{"compound": "ScTi2Zn6(10-10)", "space_group": "P6/mmm, No. 191", "system": "12.7-Å-thick slab", "method": "HSE", "calculated bandgap [eV]": 0.00}
{"compound": "Rb2CaZn2Se3S", "space_group": "Cm, No. 8", "method": "r2SCAN+D4", "orientationally averaged electronic relative permittivity ε_r,∞": 4.460, "isotropically averaged refractive index n(λ → ∞)": 2.112}
{"compound": "GaAl5As4Sb2", "space_group": "P3m1", "system": "neutral Sb vacancy (site 1 of 2), 48-atom cell", "method": "r²SCAN", "calculated electronic gap between occupied and empty levels [eV]": 0.000}
{"compound": "Hg2Zn3SeTe4", "space_group": "R3m, No. 160", "method": "N12", "remark": "doubtful: it includes the strain energy of another functional's geometry", "ΔH_f [eV per atom]": -0.30}